Calculated properties

With rev-vdW-DF2//r2SCAN+rVV10, we obtain for the reaction O-H* + O-V(NMe2)3* → (O)2V(NMe2)2* + HNMe2 (later ligand exchange; following O-H* + V(NMe2)4 → O-V(NMe2)3* + HNMe2; the grafted V is bonded to one O of the surface) on amorphous SiO2 with 4.1 OH per nm² (1.45 nm² cell) (remark: not checked against measurements; one patch of a glass that a learned potential made) an energy of reaction to the separated products of 0.67 eV, a reaction energy to the separated products at the best site found of 0.43 eV, a ΔE(ads. products), pre-desorption reaction energy of 0.04 eV and a desorption energy of the gas-phase product of 0.63 eV. With r2SCAN meta-GGA, we obtain for an O atom (bonded to 1 In and 2 Ga; 3.46 Å from the defect) at an O vacancy with one H 2.5 Å away (charge -1; as H on metal; the missing O was bonded to 4 In; the metals nearest to the vacant site are In at 1.9 Å, In at 2.0 Å, In at 2.5 Å, In at 2.7 Å and Ga at 3.6 Å) in low-density a-InGaZnO$_4$ (ρ = 5.53 g/cm³) (remark: such values missed their lab check; a learned potential made the glass; metals trap two of the electrons, and in HSE06 such forms are almost never as stable as charge +1; includes a lasting rearrangement of the glass) a NQCC C_Q for ¹⁷O of 5.84 MHz and an asymmetry η$_Q$ of the quadrupole coupling tensor of 0.21. With DFT (PBEsol), we obtain for the band of the N-H stretch of hydrogen-bonded NH2 bonded to Hf and Si (the lower in wavenumber of 2 such; one mode per cell) at the reacting site after the step N-HfCl3* + NH3 → N-HfCl2(NH2)* + HCl (earlier: HfCl4 binds at N-H and loses Cl as HCl) on (0001) face of beta-Si$_3$N$_4$ carrying 6.0 NH$_2$ sites and 6.0 NH sites per nm² (slab model with a cell area of 1.5 nm²) (remark: such values missed their lab check in r2SCAN+rVV10; the product may have lower forms) a harmonic vibrational frequency of 3005 cm⁻¹. Calculations on an S-for-N substitution at an N dangling-bond site back-bonded to two Si, near the Si$_3$N$_4$/Si(001) interface (0.4 Å into the a-Si$_3$N$_4$ from interface 1) with HISS (remark: one site in one model; one charge is only metastable; its depth differs with its charge; the same calculation in HSE06 missed its lab check) yield a (+2/+1) charge transition level above the Si VBM of -0.15 eV and a (+1/0) charge transition level above the Si VBM of -1.62 eV. Calculations on Co adatom on monolayer WSe$_2$, biaxial tensile strain ε = 1.5%, single-adatom limit with r2SCAN+rVV10 (remark: the adatom is metastable, as it's lower once it enters or rearranges the surface) yield a nearest-neighbor Se distance at the lowest-energy site of 2.22 Å, a perpendicular height over the clean surface's highest atom, in the most favorable site of 0.95 Å, a Bader charge at the most stable site of 0.35 e and an absolute Hirshfeld spin moment of the adatom at its most stable site of 1.20 μ_B. Calculations on the RuCl3–Cl bond-breaking step RuCl4* → RuCl3* + Cl* on Al-terminated RuAl(100) with 2.8 CH3CH(CH2)CH3 nm⁻² preadsorbed (1.07 nm² cell) with harmonic transition-state theory on r2SCAN+rVV10//rev-vdW-DF2 (remark: the same calculation in rev-vdW-DF2 missed its lab check on clean surfaces' barriers; the layer rearranges into a higher form than its reference, and a lower one may exist; may be too fast, as any rise to the separated fragments isn't counted; may be bound too weakly, as this method favours another spin) yield a log10 of the forward rate coefficient in s⁻¹ at 200 °C of 8.7, a log10 of the forward rate coefficient in s⁻¹ at 300 °C of 9.5 and a log10 of the forward rate coefficient in s⁻¹ at 400 °C of 10.0. Calculations on Zn_Cu at the (112)[1$\bar{1}$0] symmetric tilt grain boundary in θ-CuAl$_2$ (one segregated atom for every 0.83 nm² of boundary) with DFT (PBEsol) (remark: not checked against measurements) yield a minimum segregation energy over all sites, relative to a substitutional site in bulk CuAl$_2$ (negative if bound) of -0.13 eV. Calculations on a random distribution of cobalt vacancies in dicobalt silicide (Pnma, orthorhombic) (18% of Co sites or 12.0 defects per 100 total sites, initial magnetic moments parallel, no phonons, isotropic average) with r2SCAN + Kubo-Greenwood on PBEsol geometries (remark: the host has few or slow carriers, so it may be off severalfold; any ferromagnetism of this host is weak, and may not be real; a cell changed shape, which a film might not allow; this functional tends to overestimate metals' moments) yield a ρ$_0$↑ (↑ = spin parallel to the starting moments) of 260 uOhm cm and a residual electrical resistivity of the down-spin subband alone (initial moments taken as spin up) of 560 uOhm cm. Calculations on hydrolysis of the Hf–O bond in the HfO$_2$ cluster model HfF$_3$-OHf(OH)$_3$ by H2O in aqueous solution (hydrolytic cleavage in neat water with 3 additional explicit waters) with r2SCAN-D4/SMD//B3LYP-D4 (remark: this method missed its lab check; the metal has fewer neighbors than in many solids, so may react far more easily than its film; the metal may hold too few waters; ωB97M-V's barriers on metals are below measured ones; forms with a further bridge, which can be much lower, were left out) yield a ΔG‡ at 25 °C (maximum rise in G from the reactants or any prior minimum) of 59.1 kJ/mol and a log10 of the Eyring rate constant per bond (s⁻¹) in pure water at 25 °C of 2.4. Calculations on a Cr dopant on a Si site in titanium monosilicide (Pnma, orthorhombic) (rich limits from the elemental reference phases or the onset of spontaneous vacancy formation, neglecting secondary compound phases) with optB86b-vdW on r2SCAN geometries (remark: not checked against measurements) yield a heat of solution of bulk chromium at the Ti-rich limit of 0.84 eV and a heat of solution of bulk chromium at the Si-rich limit of 2.39 eV. Calculations on a Ga dangling bond (backed by three N) with added H near the interface of SiO2 on GaN(1-100) (0.7 Å into the GaN from interface 2) with r2SCAN meta-GGA (remark: one site in one model; shallow levels aren't counted; a lower structure may be missing; a form with H as a separate proton is probably lower) yield a sole stable charge state within the GaN band gap of 0.00 e. With r2SCAN with a full core hole, we obtain for an O atom (of a hydroxyl; neighbours Ga at 1.87 Å (which has 5 O), Zn at 2.05 Å (4 O); H at 1.022 Å; 1.02 Å from the defect) at interstitial H (charge +1; as a hydroxyl; nearest metals Ga at 2.4 Å, Ga at 2.5 Å, Zn at 2.6 Å, Zn at 2.7 Å and Ga at 2.9 Å) in amorphous In-Ga-Zn oxide (In:Ga:Zn = 1:3:6) (1 eV broadening, energy scale calibrated to ZnO's measured peak) (remark: such values missed their lab check; a learned potential made the glass) a rising-edge energy at 0.25 Mb in the O K-edge absorption spectrum of 533.23 eV, an O K-edge absorption centroid position in the 528–548 eV window of 539.90 eV, an O K-edge NEXAFS peak position (1st of 3) of 534.7 eV, an O K-edge XAS peak position (peak 2 of 3) of 537.2 eV and an O K-edge XANES peak position (peak 3 of 3) of 540.4 eV. Calculations on the reaction Cu* + dmpe(g) → Cu(dmpe)* (dmpe = 1,2-bis(dimethylphosphino)ethane) at a top Cu atom (originally bonded to 4 Cl) on (001) CuCl$_2$ (in-plane supercell area: 1.67 nm2) with rev-vdW-DF2//r2SCAN+rVV10 (remark: not checked against measurements; a lower magnetic state may exist; a state may be metastable; its electronic state is in doubt) yield a ΔE$_{uptake}$ of the ligand of -2.05 eV. Calculations on Fe6 cluster on Ti(0001) (putative global minimum, unreacted with the surface) with r2SCAN+rVV10 (remark: this method missed its lab check; a larger cell may hold a lower, longer shape; the slab's magnetism may be an artefact; its magnetic state differs between methods) yield an energy gain per atom on clustering of isolated adatoms (positive if clustering is favorable) of 0.41 eV, an adatom detachment energy (one atom, final state an isolated adatom) of 0.35 eV, an energy per atom relative to the bulk metal of 0.56 eV, an average binding energy per atom of the supported cluster, free-atom reference (positive = bound) of 4.32 eV and a fragmentation energy into adsorbed clusters of 4 and 2 atoms of 0.62 eV. Calculations on AlSb (F-43m) with Be on 6.25% of the Al sites (1.1×10²¹ cm⁻³) (periodic array of neutral dopants, at the undoped r2SCAN+rVV10 lattice, no spin-orbit coupling) with HSE06 on r2SCAN geometries (remark: this method missed its lab check) yield a calculated bandgap shift upon doping, measured between the host-like band edges of -0.053 eV. Calculations on Fe on Ga's site next to Li on Ga's site in β-Ga2O3 (C2/m) (charge -2, spin 5/2, on the Ga site with 6 O at a mean 2.00 Å and the Ga site with 6 O at a mean 2.00 Å, about C1 symmetry, nucleus: Li with 6 O at 1.98 to 2.28 Å, part of the defect, 2.96 Å from the atom with the most spin) with PBEsol on HSE06 geometries yield an isotropic HFCC of ⁷Li of 0.54 MHz, a ⁷Li dipolar hyperfine coupling T (A∥ = a$_{iso}$ + 2T) of 1.06 MHz, a ⁷Li quadrupolar coupling constant C$_Q$ of 0.07 MHz and an atomic spin population (Voronoi partitioning) of 0.004 electrons.